Compound, Case, Functional, Remark, Base-10 logarithm of the high-pressure-limit probability of reaction per collision at 100 °C, Base-10 logarithm of the high-pressure-limit probability of reaction per collision at 200 °C, Base-10 logarithm of the high-pressure-limit probability of reaction per collision at 300 °C, Base-10 logarithm of the high-pressure-limit probability of reaction per collision at 400 °C
gas-phase silylation Ir(EtCp)(CO)2 + SiH4 → Ir(SiH3)(CO)2 + EtCpH, EtCpH: 1-ethylcyclopentadiene, transition-state theory with Eckart tunneling on ωB97M-V//ωB97X-D3(BJ), not checked against measurements, -21.8, -18.2, -15.8, -14.1